Calculated properties

Pd2CuAl (Fmmm)
functional: HISS
theoretical band gap Eg: 0.00 eV

ordered Hg0.25Mg0.75Te (Amm2), -2% [001] uniaxial strain
functional: r²SCAN
longest Hg bond length in the first coordination shell: 2.851 Å
average transverse strain: 0.802 %

InAl4N2Sb3 (R3m)
functional: SOGGA11
E_form: 0.02 eV per atom

FeAuF6 (R-3), +1.6% biaxial strain in the (10-10) plane
functional: r2SCAN+rVV10
V/N: 13.1 Å^3/atom

LiSrAs (P6_3/mmc)
functional: DFT-LDA
hole effective mass mh* harmonically averaged over directions: 0.193 m₀

ordered FeSn0.5Ge0.5 (P4/mmm)
functional: r²SCAN
lowest Γ-point phonon frequency excluding acoustic modes (imaginary reported as negative): 83.49 cm⁻¹

SnGe5 (P3m1), at 1.5 GPa
functional: r²SCAN
V/N: 24.3 Å^3/atom

W2IrRh (Pmm2)
functional: r2SCAN+SOC
E_form: -0.21 eV per atom

ordered Mg0.5Cd0.5Te0.5S0.5 (Pm)
functional: r²SCAN
total (electronic + ionic) dielectric constant: 8.1

Nb2Co3Rh3 (Fmmm)
functional: PET-OMat-S (machine-learned potential)
E_form: -0.31 eV per atom

TaMo6 (R-3m), -1% biaxial strain parallel to (0001)
functional: r²SCAN
theoretical band gap Eg: 0.00 eV

LiCd2AlS4 (I-42m)
functional: r²SCAN
V/N: 22.5 Å^3/atom